DFT results

compound  system  theory  remark  harmonic wavenumber [cm-1]
clean Si(111)-2×2 with adatoms  gain peak (mostly the antisymmetric Si-H stretch of SiH3 bonded to Si) in the infrared difference spectrum (after less before, reacting groups only, field normal to the surface, 20 cm-1 line width) of the step Si2H6(g) → Si2H5* + H* (at an adatom and the nearest rest atom (bare Si and bare Si)), 1.5 nm² cell  r²SCAN+rVV10  the product may have lower forms  2209